Computed values

## out-diffusion of nitrogen at the (10-11) face of ruthenium, N coverage 4.5 atoms/nm² (3 per cell), most weakly bound atom moving from its most stable subsurface site (depth ≤ 2.15 Å) to its most stable surface site, the rest staying adsorbed
r2SCAN+rVV10 + harmonic transition-state theory on rescaled rev-vdW-DF2 geometries and vibrations results
remark: not checked against measurements; almost no barrier, so only a formal rate
log₁₀(k/s⁻¹) at 200 °C: 12.9
log₁₀(k/s⁻¹) at 300 °C: 12.9
log₁₀(k/s⁻¹) at 400 °C: 12.9

## amorphous GeS2, reaction S-S + HCl → S-Cl + H-S of one molecule with one S-S bond, at one 2.06 Å bond picked as typical, with the attacked S bonded to 1 S and 1 Ge, and the leaving S to 1 S and 1 Ge at an angle of 94° to the bond
transition-state theory on r2SCAN+rVV10 results
remark: not checked against measurements; a learned potential made the glass; may be several orders of magnitude too high; no tunnelling or back reaction
intrinsic rate constant at 25 °C with the molecule in place at the bond (log10 of the value in s⁻¹): -21.5
log10 per-bond rate (s⁻¹, equilibrated with 1 bar of gas, 25 °C): -22.7

## HfAl<sub>2</sub>O<sub>5</sub> with an amorphous structure, reaction Al-O + H2 → Al-H + H-O of one molecule with one Al-O bond, attack on the Al of an AlO4 unit at one 1.8 Å bond chosen for a low saddle point, leaving O shared by 3 Al at 120° and 131° to that bond
transition-state theory on r2SCAN+rVV10 results
remark: not checked against measurements; a learned potential made the glass; other bonds change too; may be several orders of magnitude too high; the search is unsure in glasses with a metal; rough, as the saddle's unstable mode wasn't resolved; no tunnelling or back reaction
intrinsic rate constant at 25 °C with the molecule in place at the bond (log10 of the value in s⁻¹): 9.2

## inward diffusion of N at the Si-terminated TaSi2(10-12) surface, the most weakly bound atom of an adsorbed layer of 4.9 N atoms/nm² (5 per cell), with the others left on the surface, from its most stable site on the surface to that up to 2.15 Å deep
RPBE + harmonic transition-state theory on rescaled rev-vdW-DF2 geometries and vibrations results
remark: not checked against measurements
log₁₀(k/s⁻¹) at 200 °C: 2.6
log₁₀(k/s⁻¹) at 300 °C: 4.4
log₁₀(k/s⁻¹) at 400 °C: 5.7

## gas-phase reaction CH2CCHNH2 → CHCCHNH + H2
transition-state theory on r2SCAN-D4//PBE0-D3(BJ) with Lindemann falloff results
remark: the same calculation in ωB97M-V missed its lab check on main-group rates
log10 of the pressure-dependent rate constant in s⁻¹ at 300 °C and 100 Pa of N<sub>2</sub>: -12.9

## inward hopping of H at the Si termination of PtSi(011), axes b < a < c, the most weakly bound atom of an adsorbed layer of 10.1 H atoms/nm² (8 per cell), with the others left on the surface, from its most stable site on the surface to that up to 2.37 Å deep, no tunneling
BEEF-vdW + harmonic transition-state theory on rescaled rev-vdW-DF2 geometries and vibrations results
remark: not checked against measurements; metastable, as a structure with two adatoms bonded lies lower
log₁₀(k/s⁻¹) at 200 °C: -1.5
log₁₀(k/s⁻¹) at 300 °C: 1.0
log₁₀(k/s⁻¹) at 400 °C: 2.8

## in-diffusion of N at ferromagnetic Co(0001), initial state: most stable subsurface site down to 2.15 Å, final state: most stable site 2.15–4.3 Å deep, moving atom: the most weakly adsorbed of 5 N per cell (10.5 nm⁻²), others remain adsorbed
BEEF-vdW + harmonic transition-state theory on rescaled rev-vdW-DF2 geometries and vibrations results
remark: not checked against measurements; metastable, as a structure with another adatom moved lies lower
log₁₀(k/s⁻¹) at 200 °C: -0.8
log₁₀(k/s⁻¹) at 300 °C: 1.6
log₁₀(k/s⁻¹) at 400 °C: 3.3

## out-diffusion of nitrogen at the (111) face of molybdenum, N coverage 5.8 atoms/nm² (3 per cell), most weakly bound atom moving from its most stable subsurface site (depth ≤ 2.15 Å) to its most stable surface site, the rest staying adsorbed
BEEF-vdW + harmonic transition-state theory on rescaled rev-vdW-DF2 geometries and vibrations results
remark: not checked against measurements
log₁₀(k/s⁻¹) at 200 °C: -1.1
log₁₀(k/s⁻¹) at 300 °C: 1.4
log₁₀(k/s⁻¹) at 400 °C: 3.1

## a-SiC:H (42 at.% H, Si<sub>40</sub>C<sub>44</sub>H<sub>60</sub>), reaction Si-C + HBr → Si-Br + H-C of one molecule with one Si-C bond, at one typical 1.88 Å bond of the attacked SiC4 unit, leaving-group C attached to 2 H and 2 Si, its other bonds at 107°, 108° and 111° to this one
transition-state theory on r2SCAN+rVV10 results
remark: not checked against measurements; the glass is a bond-switching model; may be several orders of magnitude too high; a higher saddle may lie on the way; no tunnelling or back reaction
intrinsic rate constant at 25 °C with the molecule in place at the bond (log10 of the value in s⁻¹): -28.4
log10 per-bond rate (s⁻¹, equilibrated with 1 bar of gas, 25 °C): -31.5

## Na<sub>2</sub>Si<sub>2</sub>O<sub>5</sub> with an amorphous structure, reaction Si-O + HF → Si-F + H-O of one molecule with one Si-O bond, single typical site: bond length 1.64 Å, Si under attack with 4 O neighbors, departing O with 2 Si neighbors and a bond angle of 130°
transition-state theory on r2SCAN+rVV10 results
remark: not checked against measurements; a learned potential made the glass; other bonds change too; may be several orders of magnitude too high; the search is unsure in glasses with a metal; the highest of 2 saddles; includes the molecule's move from another atom, where it may react more easily; no tunnelling or back reaction
intrinsic rate constant at 25 °C with the molecule in place at the bond (log10 of the value in s⁻¹): -18.6

## Si<sub>36</sub>O<sub>75</sub>H<sub>6</sub> model of amorphous SiO<sub>2</sub> with a 1:6 OH-to-Si ratio, reaction Si-OH + HBr → Si-Br + H2O of one molecule with one Si-OH bond, one representative site: d(Si–O) = 1.61 Å, ∠Si–O–H = 120°, attacked Si neighbors 4 O, leaving O neighbors 1 H + 1 Si
transition-state theory on r2SCAN+rVV10 results
remark: not checked against measurements; the glass is a bond-switching model; may be several orders of magnitude too high; rough, as the saddle's unstable mode wasn't resolved; leaves out any barrier to the bond's final parting; no tunnelling or back reaction
intrinsic rate constant at 25 °C with the molecule in place at the bond (log10 of the value in s⁻¹): 9.9
log10 per-bond rate (s⁻¹, equilibrated with 1 bar of gas, 25 °C): -12.1

## out-diffusion of hydrogen at the (111) face of platinum, re-emergence of the weakest-bound H (10.6 nm⁻², 5/cell) from the most stable site up to 2.15 Å under the surface to the most stable surface site, other adatoms remaining on top, no tunneling
r2SCAN+rVV10 + harmonic transition-state theory on rescaled rev-vdW-DF2 geometries and vibrations results
remark: not checked against measurements
log₁₀(k/s⁻¹) at 200 °C: 11.3
log₁₀(k/s⁻¹) at 300 °C: 11.6
log₁₀(k/s⁻¹) at 400 °C: 11.8

## organosilicate glass (SiCOH) with CH2 as a quarter of its bridges (modelled as Si32C16O48H32), reaction Si-O + CH3OH → Si-OCH3 + H-O of one molecule with one Si-O bond, at one 1.64 Å bond picked for a low product, with the attacked Si bonded to 3 O and 1 C, and the leaving O to 2 Si at an angle of 135° to the bond
transition-state theory on r2SCAN+rVV10 results
remark: not checked against measurements; the glass is a bond-switching model; may be several orders of magnitude too high; no tunnelling or back reaction
intrinsic rate constant at 25 °C with the molecule in place at the bond (log10 of the value in s⁻¹): -13.3
log10 per-bond rate (s⁻¹, equilibrated with 1 bar of gas, 25 °C): -14.7

## inward diffusion of N at the Rh(100) surface, the most weakly bound atom of an adsorbed layer of 10.4 N atoms/nm² (6 per cell), with the others left on the surface, from its most stable site on the surface to that up to 2.15 Å deep
r2SCAN+rVV10 + harmonic transition-state theory on rescaled rev-vdW-DF2 geometries and vibrations results
remark: not checked against measurements; metastable, as a structure with two adatoms bonded lies lower; a lower route may have been missed
log₁₀(k/s⁻¹) at 200 °C: 5.4
log₁₀(k/s⁻¹) at 300 °C: 6.7
log₁₀(k/s⁻¹) at 400 °C: 7.6

## out-diffusion of fluorine at the (100) face of tungsten, 1.2 fluorine atoms per square nanometer, reaching the best surface site from the best buried site no deeper than 2.15 Å
rev-vdW-DF2 + harmonic transition-state theory results
remark: not checked against measurements
log₁₀(k/s⁻¹) at 200 °C: 7.9
log₁₀(k/s⁻¹) at 300 °C: 8.6
log₁₀(k/s⁻¹) at 400 °C: 9.1

## inward diffusion of O at the Mo/Si-terminated tetragonal MoSi2(110) surface, 1.9 O atoms/nm², from its most stable site on the surface to that up to 2.15 Å deep
r2SCAN+rVV10 + harmonic transition-state theory on rescaled rev-vdW-DF2 geometries and vibrations results
remark: not checked against measurements
log₁₀(k/s⁻¹) at 200 °C: -13.2
log₁₀(k/s⁻¹) at 300 °C: -8.6
log₁₀(k/s⁻¹) at 400 °C: -5.4

## inward diffusive transport of H at the mixed Si–Ti termination of TiSi(210), axes b < c < a, the most weakly bound atom of an adsorbed layer of 10.3 H atoms/nm² (10 per cell), with the others left on the surface, from its most stable site up to 2.15 Å deep to that 2.15 to 4.3 Å deep, no tunneling
BEEF-vdW + harmonic transition-state theory on rescaled rev-vdW-DF2 geometries and vibrations results
remark: not checked against measurements; the saddle leads to a state with another adatom moved
log₁₀(k/s⁻¹) at 200 °C: 3.6
log₁₀(k/s⁻¹) at 300 °C: 5.3
log₁₀(k/s⁻¹) at 400 °C: 6.5

## diffusion of subsurface H toward the Si/Ti-terminated Ti<sub>5</sub>Si<sub>3</sub>(0001) surface, hydrogen coverage 2.1 nm⁻², from the most favorable site 2.15–4.3 Å beneath the surface to the most favorable one at most 2.15 Å beneath it, neglecting quantum tunneling
r2SCAN+rVV10 + harmonic transition-state theory on rescaled rev-vdW-DF2 geometries and vibrations results
remark: not checked against measurements; the slab may have a lower magnetic state
log₁₀(k/s⁻¹) at 200 °C: 7.4
log₁₀(k/s⁻¹) at 300 °C: 8.4
log₁₀(k/s⁻¹) at 400 °C: 9.0

## P diffusion into the Nb(110) surface, 1.6 P per nm², inward diffusion, most stable site on the surface to most stable site at 2.15–4.3 Å depth
RPBE + harmonic transition-state theory on rescaled rev-vdW-DF2 geometries and vibrations results
remark: not checked against measurements
log₁₀(k/s⁻¹) at 200 °C: -24.4
log₁₀(k/s⁻¹) at 300 °C: -18.0
log₁₀(k/s⁻¹) at 400 °C: -13.5

## outward diffusion of H at the Si/Ti-terminated C54-TiSi2(131) surface, axes a < b < c, 1.4 H atoms/nm², from its most stable site up to 2.15 Å deep to that on the surface, no tunneling
rev-vdW-DF2 + harmonic transition-state theory results
remark: not checked against measurements
log₁₀(k/s⁻¹) at 200 °C: 11.6
log₁₀(k/s⁻¹) at 300 °C: 11.9
log₁₀(k/s⁻¹) at 400 °C: 12.1

## amorphous Hf2Si2O5N2, reaction Si-O + H2 → Si-H + H-O of one molecule with one Si-O bond, at one 1.66 Å bond picked as typical, with the attacked Si bonded to 2 O and 2 N, and the leaving O to 1 Si and 2 Hf at angles of 92° and 97° to the bond
transition-state theory on r2SCAN+rVV10 results
remark: not checked against measurements; a learned potential made the glass; other bonds change too; may be several orders of magnitude too high; the search is unsure in glasses with a metal; the highest of 2 saddles; no tunnelling or back reaction
intrinsic rate constant at 25 °C with the molecule in place at the bond (log10 of the value in s⁻¹): -23.5
log10 per-bond rate (s⁻¹, equilibrated with 1 bar of gas, 25 °C): -46.8

## ZrSiO<sub>4</sub> with an amorphous structure, reaction Si-O + H2 → Si-H + H-O of one molecule with one Si-O bond, at a representative 1.65 Å Si–O bond, with the attacked Si coordinated by 4 O, and the leaving O by 1 Si and 2 Zr at 98° and 139° to that bond
transition-state theory on r2SCAN+rVV10 results
remark: not checked against measurements; a learned potential made the glass; the search is unsure in glasses with a metal; includes the molecule's move from another atom, where it may react more easily; the attacked bond doesn't fully break; no tunnelling or back reaction
intrinsic rate constant at 400 °C with the molecule in place at the bond (log10 of the value in s⁻¹): -4.9
intrinsic rate constant at 900 °C with the molecule in place at the bond (log10 of the value in s⁻¹): 2.5

## inward Si diffusion at the ε-TaN(10-11) surface with N termination, 1.2 Si per nm², inward diffusion, most stable site on the surface to most stable site at 2.15–4.3 Å depth
rev-vdW-DF2 + harmonic transition-state theory results
remark: not checked against measurements; the saddle leads to a state with a displaced host atom
log₁₀(k/s⁻¹) at 200 °C: -78.7
log₁₀(k/s⁻¹) at 300 °C: -62.9
log₁₀(k/s⁻¹) at 400 °C: -51.7

## diffusion of subsurface F toward the Co/Si-terminated CoSi<sub>2</sub>(110) surface, adsorbed fluorine at 4.9 atoms per nm² (4 per cell), only the most loosely bound atom below the surface, moving from its most favorable site between 2.15 and 4.3 Å deep to the most favorable one at most 2.15 Å deep
RPBE + harmonic transition-state theory on rescaled rev-vdW-DF2 geometries and vibrations results
remark: not checked against measurements; metastable, as a structure with another adatom moved lies lower
log₁₀(k/s⁻¹) at 200 °C: 3.6
log₁₀(k/s⁻¹) at 300 °C: 5.2
log₁₀(k/s⁻¹) at 400 °C: 6.4